Calculated properties

Crystal  System  Theory  Remark  Zn incorporation energy (source: wurtzite ZnO, sink: monoclinic ZrO2) [eV per Zn]  Absolute difference in vacuum-level step between the doped and undoped films [eV]
a free-standing (-111) film of 6 cation layers cut from monoclinic (P21/c) ZrO2  bare, doped with 1 Zn for Zr and 1 O vacancy per 44 Å² cell, dopants in the middle layers  r2SCAN+rVV10  not checked against measurements  2.262  0.40